[PBEsol] Ga₂AlP₂As (Imm2), +3% biaxial strain in the (010) plane: ΔE vs. the undeformed cell = 18.97 meV per atom, mean in-plane stress (negative in compression) = 4.753 GPa
[r2SCAN+rVV10] Mg₂CaI₆ (C2/m): unit-cell edge length a = 18.45 Å, unit-cell parameter b = 4.247 Å, unit-cell edge length c = 8.595 Å, volumetric mass density = 4.302 g/cm³, avg. NN distance rNN = 2.951 Å, lattice parameter β (conventional cell) = 103.0 deg
[AM05] MnPtF₆ (R-3), +3% uniaxial strain along [11-20]: net spin moment = 0.00 Bohr magnetons per atom
[r2SCAN] Hf6NiSb2 (P-62m): lowest zone-center optical phonon frequency (negative if imaginary) = 87.58 cm^-1